Computed values

We ran DFT (LDA) on vacancy-compensated Ag-doped ZrO2 in the antipolar Pbca structure, 6.25% Ag on cation sites, 4.69% V_O on O sites (stress-free, one quasi-random Zr30Ag2O61 cell) (remark: not checked against measurements) and found that its E − E_mono is 26.7 meV per formula unit.